Computed values

Crystal & Symmetry & System & Method & Remark & Result \\
\hline
ordered MgTe0.25Se0.75 & P-43m, No. 215 & As substituting for Se, 1 in every 12 substituted & PBEsol & - & total magnetic moment per cell 0.999 Bohr magnetons; largest on-site spin moment 0.256 Bohr magnetons \\
Th2CeO6 & Immm, No. 71 & neutral Ce vacancy, 36-site supercell & r2SCAN & - & total magnetic moment per cell 4 Bohr magnetons; largest on-site spin moment 0.402 Bohr magnetons \\
MoCo2 & Fd-3m & Pt substituting for Co, 1 in 16 & PBEsol & doubtful & total magnetic moment per cell 7.854 Bohr magnetons \\
Cd2Zn6S7Se & P3m1, No. 156 & neutral Cd vacancy (next to 3 S and 1 Se), 48-site supercell & PW91 & doubtful: the moment doesn't fit the electron count, so bands are partly filled on this k-mesh & total magnetic moment per cell 0.737 Bohr magnetons; largest on-site spin moment 0.057 Bohr magnetons \\
Mg5Zn2O7 & C2/m & neutral Mg vacancy (site 3 of 3), 42-atom cell & PBE & doubtful & total magnetic moment per cell 2 Bohr magnetons \\
MgZn2O3 & P3m1, No. 156 & Au substituting for Mg, +0.75% biaxial strain in the (0001) plane (cubic {111}), 1 in 4 substituted & WC & - & total magnetic moment per cell 1 Bohr magnetons; largest on-site spin moment 0.363 Bohr magnetons \\
ScZrCo4 & F-43m, No. 216 & Pd substituting for Co, 1 in every 16 substituted & PBEsol & doubtful & total magnetic moment per cell 9.837 Bohr magnetons; largest on-site spin moment 0.887 Bohr magnetons \\
phenacite-type Ge3N4 & - & Bi substituting for Ge, 1 in every 12 substituted & vdW-DF-cx & doubtful & total magnetic moment per cell 0.500 Bohr magnetons; largest on-site spin moment 0.102 Bohr magnetons \\
ordered Mg0.5Zn0.5O & P3m1, No. 156 & Mn substituting for Zn (site 1 of 3), 1 in every 9 substituted & PBE & - & total magnetic moment per cell 5 Bohr magnetons; largest on-site spin moment 4.346 Bohr magnetons \\
SrTiO3 & P63/mmc & neutral O vacancy (6-fold site), 30-atom cell & PBEsol & doubtful & total magnetic moment per cell 0.444 Bohr magnetons; largest on-site spin moment 0.034 Bohr magnetons \\
ordered Sn0.75Si0.25O2 & C2/m, No. 12 & neutral Sn vacancy (site 2 of 2), 36-site supercell & r2SCAN & - & total magnetic moment per cell 4 Bohr magnetons; largest on-site spin moment 0.555 Bohr magnetons \\
ordered Sc0.25Al0.75N & Pm-3m, No. 221 & neutral N vacancy (next to 4 Al and 2 Sc), 32-site supercell & PBE & doubtful: the moment doesn't fit the electron count, so bands are partly filled on this k-mesh & total magnetic moment per cell 0.873 Bohr magnetons; largest on-site spin moment 0.112 Bohr magnetons \\